cubic gallium phosphide (110)/cubic aluminum arsenide (110)
functional: r2SCAN+rVV10
separation work: 2.00 J/m^2
shortest interfacial contact distance: 2.37 angstrom
potential energy step across the interfacial dipole layer: 0.14 eV

tetragonal yttrium disilicide (103)/tetragonal CoPt(001)
functional: r2SCAN+rVV10
separation work: 4.04 J/m^2
shortest interfacial contact distance: 2.34 angstrom
ΔΦ (YSi2 relative to CoPt): -0.94 eV

hexagonal carbon(0001)/cubic iron rhodium (111)
functional: r2SCAN+rVV10
separation work: 0.58 J/m^2
shortest interfacial contact distance: 2.56 angstrom
ΔΦ (C relative to FeRh): 0.17 eV

cubic indium arsenide (110)/cubic copper(I) iodide (110)
functional: r2SCAN+rVV10
separation work: 0.88 J/m^2
shortest interfacial contact distance: 2.31 angstrom
potential energy step across the interfacial dipole layer: 0.01 eV

hexagonal dysprosium(10-11)/cubic calcium telluride (100)
functional: r2SCAN+rVV10
remark: this method failed a lab check: work of separation
separation work: 1.11 J/m^2

palladium(111)–rock salt-structured barium oxide (001) interface
functional: r2SCAN+rVV10
remark: this method failed a lab check: a work of adhesion's change between two substrates
ideal work of separation (W_sep): 1.13 J/m^2
effective work of adhesion min(W_sep, 2γ_metal): 1.13 J/m^2
contact angle θ: 114 deg

hexagonal niobium nitride (10-10)/monoclinic zinc metasilicate (010)
functional: r2SCAN+rVV10
remark: this method failed a lab check: work of separation
separation work: 0.71 J/m^2

cubic gallium phosphide (110)/perovskite calcium stannate (100)
functional: r2SCAN+rVV10
separation work: 1.48 J/m^2
shortest interfacial contact distance: 1.96 angstrom
dipole potential step across the interface: 1.15 eV

tetragonal HgCdTe2(100) [zincblende (110)]/cubic strontium oxide (100)
functional: r2SCAN+rVV10
separation work: 0.41 J/m^2
shortest interfacial contact distance: 2.22 angstrom
dipole potential step across the interface: 2.00 eV

Pmn21 Cu2HgSiS4(110) on Pn-3m Cu2O(111)
functional: r2SCAN+rVV10
separation work: 0.98 J/m^2
shortest interfacial contact distance: 2.03 angstrom
dipole potential step across the interface: -0.08 eV

Pnma SrRuO3(010) on Pm-3m ScPd3(100)
functional: r2SCAN+rVV10
separation work: 4.07 J/m^2
shortest interfacial contact distance: 2.05 angstrom
ΔΦ (SrRuO3 relative to ScPd3): 0.71 eV

orthorhombic ZrPtGe(001)/tetragonal neodymium oxytelluride (101)
functional: r2SCAN+rVV10
remark: this method failed a lab check: work of separation
separation work: 1.52 J/m^2

cubic iron monosilicide (110)/cubic lanthanum hafnate (110)
functional: r2SCAN+rVV10
separation work: 1.08 J/m^2
shortest interfacial contact distance: 1.70 angstrom
dipole potential step across the interface: 2.20 eV

P63/mmc MgMoN2(0001) on P63/mmc BN(0001)
functional: r2SCAN+rVV10
separation work: 0.18 J/m^2
shortest interfacial contact distance: 2.66 angstrom
dipole potential step across the interface: 1.50 eV

rutile iridium oxide (100)/orthorhombic calcium titanate (001)
functional: r2SCAN+rVV10
remark: this method failed a lab check: work of separation
separation work: 2.45 J/m^2

cubic potassium bromide (100)/rock-salt magnesium oxide (100)
functional: r2SCAN+rVV10
separation work: 0.27 J/m^2
shortest interfacial contact distance: 3.16 angstrom
dipole potential step across the interface: -0.03 eV

ZrSi2-type hafnium digermanide (021)/NiAs-type rhodium monotelluride (10-10)
functional: r2SCAN+rVV10
separation work: 1.07 J/m^2
shortest interfacial contact distance: 2.62 angstrom
ΔΦ (HfGe2 relative to RhTe): -0.14 eV

rhombohedral GST124(0001)/tetragonal bismuth oxyfluoride (001)
functional: r2SCAN+rVV10
separation work: 0.31 J/m^2
shortest interfacial contact distance: 3.41 angstrom
dipole potential step across the interface: -0.09 eV

orthorhombic dicalcium silicate (010)/rhombohedral MgPdF6(01-12)
functional: r2SCAN+rVV10
separation work: 1.27 J/m^2
shortest interfacial contact distance: 2.02 angstrom
dipole potential step across the interface: -2.55 eV

fcc gold(111)/rhombohedral lanthanum aluminate (11-20)
functional: r2SCAN+rVV10
remark: this method failed a lab check: work of separation
separation work: 0.82 J/m^2

tetragonal V8N(210)/hexagonal Ba4Ta2O9(10-12)
functional: r2SCAN+rVV10
remark: this method failed a lab check: work of separation
separation work: 1.56 J/m^2

fcc platinum(111)/orthorhombic InGaN2(010) [wurtzite (10-10)]
functional: r2SCAN+rVV10
remark: this method failed a lab check: work of separation
separation work: 2.74 J/m^2

Li(110) on ZrO2-ended BaZrO3(001) (cubic perovskite structure)
functional: r2SCAN+rVV10
remark: this method failed a lab check: a work of adhesion's change between two substrates
ideal work of separation (W_sep): 1.13 J/m^2
effective work of adhesion min(W_sep, 2γ_metal): 1.10 J/m^2
contact angle θ: 0 deg

R3m InSe(0001) on Pnma YAlO3(110)
functional: r2SCAN+rVV10
separation work: 0.33 J/m^2
shortest interfacial contact distance: 3.04 angstrom
dipole potential step across the interface: -0.01 eV